Crystal & Space group & Case & Theory & Remark & Result \\
\hline
amorphous In-Ga-Zn oxide (In:Ga:Zn = 1:1:4) & - & O atom (bonded to 1 Ga and 3 Zn; 3.17 Å from the defect) at an O vacancy holding one H (charge -1; as H on metal; the missing O was bonded to 4 Zn; nearest metals Zn at 1.9 Å, Zn at 2.1 Å, Zn at 2.1 Å, Zn at 2.8 Å and Zn at 3.0 Å) & r²SCAN & such values missed their lab check; a learned potential made the glass; it may ionize in a larger cell; metals trap two of the electrons, and in HSE06 such forms are almost never as stable as charge +1 & ¹⁷O NMR quadrupolar coupling parameter C_Q 3.00 MHz; EFG tensor asymmetry 0.14 \\
In-Ga-Zn oxide (amorphous, 4:1:1 metal atomic ratio) & - & In atom (bonded to 6 O; 3.68 Å from the defect) at an O vacancy (charge 0; the missing O was bonded to 3 In and 1 Zn; nearest metals Zn at 1.9 Å, In at 2.0 Å, In at 2.1 Å, In at 2.3 Å and In at 3.7 Å) & r²SCAN & such values missed their lab check, which had only other elements; a learned potential made the glass; it may ionize in a larger cell & C_Q (e²qQ/h) of ¹¹⁵In 106 MHz; EFG tensor asymmetry 0.86 \\
SiBr(ads) on TiSi2(111) (C54 phase, Si termination) with a precoverage of 17.6 Si/nm² & - & A = 1.36 nm² & rev-vdW-DF2 & the surface itself rearranges; the layer rearranges into a lower form than its reference; the layer has a lower arrangement that the search missed; the search may have missed a lower arrangement of the layer & adsorbate net charge from Bader charge analysis -0.14 e; ΔWF on adsorption 0.25 eV; largest harmonic frequency of the adsorbed species 397 1/cm \\
monoclinic (P21/c) Hf0.5Zr0.5O2 with Ti on 3.12% of the cation sites & - & stress-free, one quasi-random Zr16Hf15TiO64 cell & r2SCAN+rVV10 & - & mean Born charge of titanium 5.11 e; mean Born charge of hafnium 5.20 e; mean Born charge of zirconium 5.27 e; mean Born charge of oxygen -2.62 e \\
cubic calcium fluoride & - & point defect N_F, each chemical potential set to the energy per atom of the pure element & HSE & not checked against measurements & formation energy (charge 0, Fermi level at VBM) 8.88 eV; formation energy (charge -1, Fermi level at VBM) 14.62 eV; formation energy (charge -2, Fermi level at VBM) 21.87 eV \\
amorphous HfO2 film surface with an areal OH density of 6.7/nm² & - & Hf(NO3)4 adsorbed, 1.19 nm² supercell, gas pressure 10 Pa & transition-state theory on optB88-vdW//r2SCAN+rVV10 & not checked against measurements; a lower, reacted state exists; one patch of a glass that a learned potential made & log10 θ_eq of the intact molecule at 250 °C, neglecting reactions 0.0 \\
the reaction CH2NH* → CHNH* + H* on Mo(321) & - & - & optB88-vdW//rev-vdW-DF2 & the same calculation in rev-vdW-DF2 missed its lab check & forward barrier E_a,fwd, referenced to the adsorbed reactant 0.47 eV; transition-state energy referenced to the vapor-phase reactant -2.11 eV \\
monoclinic zirconia & No. 14 & V_O–C_O complex, charge +1, spin 1/2, on the O site with 4 Zr at a mean 2.21 Å and the O site with 3 Zr at a mean 2.09 Å, about C1 symmetry, nucleus: Zr with 6 O at 2.07 to 2.24 Å and 1 C at 2.38 Å, 2.38 Å from the atom with the most spin & r2SCAN on HSE06 geometries & this charge is never the stable one; the isotropic part lacks core polarization; in a test radical the isotropic part was over 25% off the all-electron value & ⁹¹Zr dipolar hyperfine term T (A∥ = a_iso + 2T) -12.6 MHz \\
silicon & - & point defect Nb_i, ground-state configuration in each charge state & HSE & the spin is unsure & (+1/0) charge transition level above the VBM at -1.5% hydrostatic volume change 0.560 eV; (+1/0) charge transition level above the VBM at +1.5% hydrostatic volume change 0.606 eV; defect level (+1/0) above E_v with -2% biaxial strain in the (001) plane, in the energetically preferred orientation 0.451 eV; defect level (+1/0) above E_v with +2% biaxial strain in the (001) plane, in the energetically preferred orientation 0.457 eV; CTL (+1/0) from the valence band edge at -1% strain, [110] uniaxial loading, most favourable orientation 0.496 eV; CTL (+1/0) from the valence band edge at +1% strain, [110] uniaxial loading, most favourable orientation 0.547 eV \\
SiOCH, modeled as methylated amorphous SiO2 with 2.8 Si-CH3 and 1.4 OH per nm² & - & reaction O-H* + TiI4 → O-TiI3* + HI, 1.45 nm² supercell, gas pressure 10 Pa & transition-state theory on rev-vdW-DF2//r2SCAN+rVV10 & this method missed its lab check on sticking probabilities; one patch of a glass that a learned potential made; the slab may have a lower form & E_a(from adsorbed state, 250 °C) in the Arrhenius rate law 0.35 eV; decadic logarithm of the rate coefficient in s⁻¹ for reaction out of the adsorbed state at 250 °C 9.0; log10(k_rev/s⁻¹) at 250 °C 6.6; log10 of the reactive sticking coefficient at 250 °C -4.2 \\
amorphous hydrogenated silicon carbonitride (a-SiCN:H) containing 21 at.% hydrogen (Si46N32C26H28 model) & - & one Ne atom & PBE0-D3(BJ) on r2SCAN+rVV10 geometries & not checked against measurements; the glass is a bond-switching model; in some cells counted from a lower form of the glass & E(host + gas) − E(host) − E(free gas) at the most stable site (median of 5 cells) -0.08 eV \\
bond scission in CNH2* to give NH2* and C* on the RhSi(011) slab terminated by Si atoms (structure type MnP, bulk cell with b < a < c) & - & - & RPBE//rev-vdW-DF2 & - & forward barrier E_a,fwd, referenced to the adsorbed reactant 1.39 eV \\
MoOBr3 adsorbed on Si-terminated hexagonal MoSi2(10-11) & - & - & rev-vdW-DF2 & the surface itself rearranges; some starts fell apart, so it may be short-lived & ΔZPE_ads 0.02 eV; adsorbate net charge from Bader charge analysis -1.97 e; work-function difference between the surface with and without the adsorbate, one adsorbate per 1.07 nm² -0.08 eV; largest harmonic frequency of the adsorbed species 600 1/cm \\
gas-phase ion-pair formation e⁻ + Mo(Me-amd) → Mo⁺ + Me-amd⁻ + e⁻ & - & Me-amd: N,N'-dimethylacetamidinato & PBE0-D3(BJ)//ωB97X-D3(BJ) & not checked against measurements & minimum energy thermochemically required for the reaction at 0 K 8.18 eV \\
amorphous TiO2 network & - & one H2 molecule, transition state at a single cell's bottleneck: centre to nearest atom of the empty glass 1.83 Å, ring composition 4 Ti and 4 O, shortest guest–glass separation H···O 1.91 Å & r2SCAN+rVV10 & a learned potential made the glass; for the intact gas, which may also react with the glass & rigid-host harmonic ω_max of the guest 4060 1/cm; 2nd highest harmonic normal-mode frequency of the gas species with the glass network fixed 1230 1/cm; 3rd highest guest harmonic frequency in the frozen-host approximation 1090 1/cm; 4th highest harmonic frequency from the guest-only partial Hessian 960 1/cm; 5th highest harmonic frequency from the guest-only partial Hessian 410 1/cm \\
oxygen vacancy in amorphous In–Zn–O (In:Zn = 1:1) & - & simulation cell of 162 atoms, sample ID 1 & HSE & a learned potential made the glass; not checked against measurements; the RPA puts such levels lower in energy; corrected for the glass's own relaxation & defect level +2/0 below E_C (positive = below the CBM), with each charge state at its minimum-energy site -0.33 eV \\